When NiAs-type AuSn (uniaxial strain ε = +3% along [11̄00]) is calculated with r2SCAN meta-GGA (remark: doubtful: the k-mesh, or the interpolation on it, may be too coarse), the shortest distance from Au to its first shell of neighbours is 2.786 Å.